First-principles data

[r2SCAN+rVV10] La₃TiBi₅ (P6₃/mcm): lowest antisite pair formation energy = 2.67 eV
[r²SCAN] Mg2Zr2Ag (I4/mmm): elastic shear modulus = 36 GPa, E = 93 GPa
[r²SCAN] ZrRhZn (Cmcm): bulk modulus = 157 GPa
[r²SCAN] Nd3SbSe2 (Immm), (010) surface: WF = 2.92 eV
[r²SCAN] MgNi3C (Pm-3m): E_form = -0.11 eV per atom
[r²SCAN] Pd₁₅SnB₈ (Cm): crystallographic density Dx = 9.56 g/cm3, energy relative to competing phases = 103 meV per atom, cohesive energy = 4.95 eV per atom, total density of states (TDOS) at EF = 0.24 per eV per atom
[r²SCAN] Th₃Cu₄P₄O₂(107) surface (I4/mmm): WF = 3.62 eV
[DD-r2SCANH with spin-orbit coupling] Ba3TaAs3O (Pnma): calculated band gap = 1.97 eV
[r²SCAN] Ni₂Pt₃ (P1̄) (remark: 72% if the elements aren't told apart): proportion of the equilibrium particle surface occupied by the dominant facet type = 20.1 %
[r2SCAN+U, scaled to measurement] Na₂Zn₂Si₂O₇ (Ama2): Mn²⁺ emission energy (r2SCAN+U) = 2.37 eV
[r2SCAN+rVV10] Ni₂Te (P3̄m1): energy of exfoliation = 28.32 meV/Å^2
[r2SCAN, against HSE06's band edges] Be₂Sn₂AsP₃ (C2), Cu_{Be}: energy of the defect's acceptor level (E_VBM = 0) = 0.16 eV, depth of the deepest CTL from the closest band edge = 0.16 eV